Computed values

- Be3H4F2 (P1): DFT-r2SCAN density ρ 1.26 g/cm³, energy above the lowest-energy combination of other phases 61 meV per atom, atomization energy per atom 3.67 eV per atom
- Ti6AlGe (Amm2): DFT-r2SCAN density ρ 4.80 g/cm³, energy above the lowest-energy combination of other phases 98 meV per atom, atomization energy per atom 4.75 eV per atom, DOS(E_F) 1.05 per eV per atom
- Nb2 Ni1 Os5 (Pmmn, No. 59): DFT-r2SCAN density ρ 17.09 g/cm³, atomization energy per atom 7.33 eV per atom, DOS(E_F) 0.862 per eV per atom
- PtSbSe (P213): DFT-r2SCAN density ρ 10.08 g/cm³, energy above the lowest-energy combination of other phases 22 meV per atom, atomization energy per atom 4.06 eV per atom, DOS(E_F) 0.44 per eV per atom